Compound	Symmetry	System	Method	Remark	Result
TiHfSi4	No. 38	neutral Ti antisite on the Hf site (TiHf), 30-atom supercell, referenced to the pure elements	MACE-MPA-0 (machine-learned potential)	-	formation energy 0.16 eV
CuRuTi2(110) surface	No. 123	8.6 Å slab	rev-vdW-DF2	doubtful: it includes the strain energy of another functional's geometry	surface energy 2.16 J m-2
NiSi(010) surface	No. 59	9.8 Å slab	vdW-DF2	-	density of states N(E) averaged over approximately EF ± 0.2 eV 0.360 states/eV per atom
VTiO4	No. 31	-	HSEsol	-	maximum spin magnetic moment on a single atom 0.974 μ_B
AlScO3	No. 12	-	MACE-MPA-0 (machine-learned potential)	-	heat of formation -3.43 eV/atom
tetragonal SnO	-	substitutional Sb on the Sn site (SbSn), 12.5% Sb substitution	PBE+D3(BJ)	-	density of states N(E) averaged over approximately EF ± 0.4 eV 0.111 states/eV per atom
BiSbTe3	-	substitutional Si on the Bi site (SiBi) in a sheet, 12.5% Si substitution	DFT-PBEsol	doubtful	net spin magnetization integrated over the cell 0.424 μ_B; maximum spin magnetic moment on a single atom 0.053 μ_B
tetragonal VLaO4	-	substitutional Sn on the vanadium site (Sn_V), 1/6 substitution	DFT-PBE	doubtful	net spin magnetization integrated over the cell 0.994 μ_B
KHgAs	P63/mmc	Al substituting for Hg, 1 in 8	MACE-MPA-0 (machine-learned potential)	-	substitution energy 0.17 eV
H2Cd2O2BrCl	No. 156	substitutional Se on the Br site (SeBr), 1/4 substitution	DFT-PBEsol	doubtful	net spin magnetization integrated over the cell 0.375 μ_B; maximum spin magnetic moment on a single atom 0.171 μ_B
In3Al2P3Sb2	No. 8	-	DFT-PBEsol	-	mixing enthalpy with respect to Cm In5P3Sb2 and Cm Al5P3Sb2 9.743 meV atom⁻¹
GeSi3(11-20) surface	No. 160	5.8 Å layer with hydrogen surface passivation	MS2	-	conduction band minimum below the vacuum level 3.18 eV
AlBAsSb(11-20) surface	No. 160	7.8 Å slab	hybrid DFT (HSE06)	-	computed band gap 1.28 eV
InCd3(10-10) surface	No. 166	3.9 Å slab	DFT (r2SCAN)	doubtful: it includes the strain energy of another functional's geometry	surface energy 0.53 J m-2
La2Pd2Cd	P4/mbm	neutral Cd-on-Pd antisite, 30-atom cell, from the pure elements	DFT (r2SCAN)	doubtful: it includes the strain energy of another functional's geometry	formation energy 1.55 eV
HgCd2S2Se(11-20) surface	No. 156	8.6 Å slab	MS2	doubtful: it includes the strain energy of another functional's geometry	surface energy 0.30 J m-2